PBEsol on r2SCAN geometries gives one impact of a neutral 25 eV Ar atom on fluorinated monoclinic HfO2(-111), with 18.3 F per nm², after adding 6.1 HF per nm² (at normal incidence, lateral offsets 1.12 Å from H (2.2 Å down from the top) and 0.58 Å from O (2.9 Å down from the top), surface at 0 K, at F_max on the projectile) (remark: not checked against measurements; one trajectory, not a mean) a potential energy (relative to the slab at rest and the projectile far away) of 7.45 eV.
r2SCAN+rVV10 gives hydroxylated monoclinic ZrO2(001), with 7.5 bridging OH per nm², after adsorbing 7.5 HF per nm² (1.07 nm² cell) (remark: a rebuilt layer, which a real surface needn't reach; from a provisional projection) a mean ICOHP of the intact back bonds to Zr before the modification (surface O bonded to 1 H of the added atoms) of -5.42 eV and a mean ICOHP of the intact back bonds to Zr after the modification (surface O bonded to 1 H of the added atoms) of -3.33 eV.
r2SCAN+rVV10 predicts that the band of the rock of CH2 bonded to C and N (mixed with the rock of CH3 bonded to C; 2 modes per cell) at the reacting site after the step O-H* + SiMe3(NEt2) → O-SiMe2(NEt2)* + CH4 on α-cristobalite SiO2(101) with 4.9 single silanols per nm² (1.6 nm² cell) (remark: such values missed their lab check in r2SCAN+rVV10; the product may have lower forms) has a harmonic wavenumber of the band's lowest mode of 783 cm-1 and a harmonic wavenumber of the band's highest mode of 809 cm-1.
HSE06 predicts that wurtzite GaN co-doped with Be (16.7% of cation sites) and Hf (16.7% of cation sites) (no applied stress, one SQS realization with cell contents Ga32Be8Hf8N48) (remark: not checked against measurements) has a longitudinal sound speed along c at open circuit of 6.79 km/s.
HSE06 on r2SCAN geometries predicts that Ga substituting for Si at an undissociated screw dislocation in cubic silicon (Si) [#227] (Burgers vector 1/2⟨110⟩, line along ⟨110⟩, core structure: glide set, reconstructed with a double period, one defect per 15.4 Å of line) (remark: the same calculation in r2SCAN missed its lab check) has a binding energy to the dislocation (positive if they attract, Fermi level 0.22 eV above the valence band) of 0.28 eV and a binding energy to the dislocation (positive if they attract, Fermi level 0.95 eV above the valence band) of 0.27 eV.
r²SCAN gives substitutional Sb on a Si site at the tetragonal MoSi2(110)/bcc Ta(110) coincidence interface (solute coverage 1 atom per 1.06 nm², 3:7 coincidence cell, 24.7° rotation, Ta strained 1.4% and -3.1%) (remark: not checked against measurements; an idealized interface, with no sites tried inside the Ta; the conductor would break within itself first) a free-surface segregation energy from a substitutional site in bulk MoSi2 (negative if bound) (solute on the Ta fracture surface) of -3.06 eV.
r2SCAN+rVV10 gives monoclinic (P21/c) ZrO2 with Be on 3.12% of the cation sites and compensating vacancies on 1.56% of the O sites (clamped to the polar phase's (001) plane at -2% biaxial strain, in its own lowest orientation, one quasi-random Zr31BeO63 cell) (remark: not checked against measurements) a calculated band gap (counting any defect levels) of 4.05 eV.
r²SCAN predicts that a free-standing 1.12 nm thick (111) film of RuAl [Pm-3m] (13 atomic layers, both faces Al-terminated, with 6.5 F atoms/nm² adsorbed in an ordered layer on the top face, 300 K, current along [1-21]) (remark: not checked against measurements) has a ballistic conductance per width (Fermi level shifted by -0.2 eV) of 12.4 G₀/nm, a ballistic conductance per width (Fermi level shifted by -0.1 eV) of 11.9 G₀/nm, a ballistic conductance per width (Fermi level shifted by +0.1 eV) of 10.1 G₀/nm and a ballistic conductance per width (Fermi level shifted by +0.2 eV) of 9.08 G₀/nm.
ωB97X-D3(BJ) predicts that the complex of Ti(CH3)Cl2 with CH3Cl produced in the gas-phase abstraction reaction between Ti(CH3)Cl3 and CH3 (doublet state) has a Ti-Cl distance (bond that the reaction breaks) of 2.48 Å, a Ti-Cl Mayer bond order (bond that the reaction breaks) of 0.42, a C-Cl distance (bond that the reaction forms) of 1.79 Å and a C-Cl Mayer bond order (bond that the reaction forms) of 0.90.
LDA predicts that wurtzite AlN co-doped with Mg (12.5% of cation sites) and W (4.17% of cation sites) (zero stress, one Al40Mg6W2N48 SQS supercell, best unconstrained minimum-energy path found for switching 48 f.u.) (remark: not checked against measurements) has a switching barrier of 75.0 meV per formula unit.
r2SCAN-D4/SMD//B3LYP-D4 gives the Si-N bond-breaking reaction in wet etching of silicon nitride by aqueous F⁻ (cluster model Si(NH2)2(OH)-NHSiH3) (plus 2 explicit H2O, etchant conc. 1 M, proceeding associatively) (remark: this method missed its lab check) a Gibbs energy of the reactant complex relative to the separated reactants (25 °C) of 3.9 kJ/mol, a Gibbs energy of the first transition state relative to the separated reactants (Si-F forms, 25 °C) of 45.2 kJ/mol, a Gibbs energy of the first intermediate relative to the separated reactants (adduct, 25 °C) of 16.0 kJ/mol, a Gibbs energy of the second transition state relative to the separated reactants (H transfer, 25 °C) of 47.8 kJ/mol, a Gibbs energy of the second intermediate relative to the separated reactants (adduct, 25 °C) of 51.5 kJ/mol and a Gibbs energy of the product complex relative to the separated reactants (25 °C) of -6.3 kJ/mol.
ωB97M-V/C-PCM//B3LYP-D4 gives the aqueous oxidation of the Si-Si bond of SiH(NH2)2-SiH3 (a cluster model of silicon-rich nitride) by peracetic acid (3 additional explicit water molecules, 1 M etchant, stepwise oxidation) (remark: this method missed its lab check) a Gibbs energy barrier at 25 °C (largest rise from the reactants or any minimum reached first) of 42.0 kJ/mol and a log10 of the Eyring rate per bond in s⁻¹ (25 °C, 1 mol/L of etchant) of 5.4.
r2SCAN+rVV10//rev-vdW-DF2 gives the reaction NiCl2* + Si(CH3)3* → NiCl* + SiCl(CH3)3* on Ni(111) (remark: this method puts whole depositions too far uphill) a reaction energy (each species adsorbed separately) of 0.98 eV.
r2SCAN ΔSCF predicts that a Ga atom (neighbours O at 1.85, 1.86 and 1.88 Å; H at 1.55 Å; nearest metal Zn at 2.98 Å; 1.55 Å from the defect) at interstitial H (charge -1; as H on metal; nearest metals Ga at 1.5 Å, Zn at 2.0 Å, Ga at 3.0 Å, Ga at 3.3 Å and Ga at 3.3 Å) in non-crystalline Ga-Zn oxide of metal composition Ga:Zn = 5:1 (remark: not checked against measurements; a learned potential made the glass; usually not the lowest form at this charge; includes a lasting rearrangement of the glass; without the cell's charged background, about 0.2 eV higher per unit of positive charge) has a core-level Ga 2p binding-energy shift (relative to its element's mean in the defect-free film) of -0.03 eV.
r2SCAN-D4/SMD//B3LYP-D4 with 12 explicit outer waters gives the dissociation of aqueous [Pt(C3H4N2)(H2O)3]²⁺ into [Pt(C3H4N2)(OH)(H2O)2]⁺ and H⁺ (ligand, in any protonation state: imidazole) (remark: the same calculation in ωB97M-V/SMD missed its lab check; the method's mean absolute error on like measurements is 2.6 log units) a pKa at 25 °C of -1.0.
r2SCAN on r2SCAN+rVV10 geometries predicts that a surface W atom (bonded to 10 W, and to N of the adsorbate; 0.1 Å above the adsorbate-free surface's top heavy atom) beside intact adsorbed SiMe3(NEt2) on clean (110) surface of tungsten (at a coverage of 0.88/nm²) has a Bader charge of W (ground state) of 0.15 e and a Bader charge of W (with the core hole, counting its charge) of -0.42 e.
r²SCAN predicts that vacancy-assisted tungsten migration in cubic IrAl [#221] (substitutional on the Ir site, paired with V_Ir) (remark: a structure wasn't relaxed in its final electronic state) has a Bader charge of W (in the lowest state) of -2.08 e, a magnetic moment of W (in the lowest state) of 0 μB, a relaxation volume (in the lowest state) of -2.6 Å³, a shortest W-Al distance (in the lowest state) of 2.57 Å and a shortest W-Ir distance (in the lowest state) of 3.03 Å.
r2SCAN + Kubo-Greenwood on PBEsol geometries gives amorphous Ti36Si24C40 (melt-quenched, atoms at rest) (remark: this method missed its lab check on glasses; glasses richer in Si come out far too low; some light atoms bonded to each other; not fully relaxed; a learned potential made the glass) a residual resistivity of 243 μΩ cm.
PBEsol gives W on Nb's site at the 1/2⟨111⟩ edge dislocation in Nb [Im-3m] (Burgers vector 1/2⟨111⟩, line along ⟨112⟩, glide plane (110), one defect per 8.0 Å of line) a distance from W to its nearest atom (at the core) of 2.65 Å, a Löwdin charge of W (at the core) of 0.12 e, a distance of its best site from the core's centre of 5.9 Å and an excess Voronoi volume of its best site in the clean core of -0.4 %.
r2SCAN on HSE06 geometries predicts that the aluminum-beryllium pair (Al_C–Be_C) in cubic diamond (carbon) (charge +1, spin 1, about C3v symmetry, nucleus: Al with 1 Be at 1.94 Å and 6 C at 1.96 to 2.14 Å, part of the defect, 1.96 Å from the atom with the most spin) has a quadrupole coupling eQVzz/h of ²⁷Al of -6.52 MHz and a net spin on the atom (in its Voronoi cell) of 0.077 electrons.
r2SCAN+rVV10//rev-vdW-DF2 predicts that BH3 adsorbed on Pt(111) (remark: the same calculation in rev-vdW-DF2 missed its lab check) has an adsorption energy (negative if bound) of -2.82 eV.
PBEsol ΔSCF on HSE06 geometries predicts that a Zn atom (bonded to 3 O at 1.84 to 1.99 Å; 4.0 Å from the defect's centre; 0.4 Å into the amorphous InGaZnO4 from the interface) at N on O's site with added H (charge +5; spin moment 1 μB; 3.7 Å into the amorphous InGaZnO4 from the interface) in a stack of a-Al2O3 on a-InGaZnO4 (remark: atoms' shifts narrowly missed their lab check; one small model of the interface; the mean of any spin-split line; includes a wider rearrangement of the stack; an unsure alignment; atoms move off their sites) has a core-level Zn 2p binding-energy shift (relative to the same atom without the defect) of 1.81 eV.
r²SCAN gives Cr substituting for Ga at an undissociated screw dislocation in cubic gallium arsenide (GaAs) [#216] (Burgers vector 1/2⟨110⟩, line along ⟨110⟩, core structure: glide set, reconstructed with a double period, one defect per 16.0 Å of line) (remark: not checked against measurements) a transition level above the bulk valence band (0/-1, at the core) of 0.38 eV, a transition level above the bulk valence band (+1/0, in the bulk) of 0.17 eV and a transition level above the bulk valence band (0/-1, in the bulk) of 0.65 eV.
rev-vdW-DF2 predicts that atomic Al adsorbed on Al/Co-terminated CoAl(110) precovered with 7.7 Al(CH3) per nm² (slab cell with a surface area of 0.91 nm²) (remark: this method missed its lab check on clean surfaces) has a formation energy (against Al(s)) of 0.21 eV and a change in adsorption energy from the clean surface (positive if weaker) of 0.78 eV.